| Crystal | Symmetry | Case | Method | Remark | Result |
|---|---|---|---|---|---|
| trigonal ordered Cd0.5Zn0.5O | P3m1, trigonal | - | vdW-DF-C09 | - | volume per atom 14.0 A^3/atom |
| orthorhombic Cr2OSI2 | Pmm2, orthorhombic | 2 GPa | rev-vdW-DF2 | - | largest atomic spin magnetic moment 2.941 Bohr magnetons |
| α-quartz SiO2 | P3221, trigonal | - | GLLB-SC | doubtful | reciprocal of the direction-averaged inverse hole effective mass 3.678 mₑ |
| tetragonal BaNi2Ge2 | I4/mmm, tetragonal | - | DFT-PBE | doubtful: it includes the strain energy of another functional's geometry | formation energy per atom -0.44 eV per atom |
| orthorhombic SnTi3N4Cl4 | Cmm2, orthorhombic | - | DFT (LDA) | doubtful | reciprocal of the direction-averaged inverse hole effective mass 0.495 mₑ |
| orthorhombic TiPtSi | Pnma, orthorhombic | (001) biaxial strain, ε = -3% | DFT-PBEsol | without LO-TO splitting | top zone-centre optical mode 467 cm⁻¹ |
| SrPdF4 | I4/mcm | on the lattice of BaPdF4 | rSCAN | - | computed band-gap energy 1.46 eV |
| rhombohedral In7P2As5 | R3m, rhombohedral | - | PET-OMat-S (machine-learned potential) | - | lowest zone-center optical phonon frequency (negative if imaginary) 25.63 cm⁻¹ |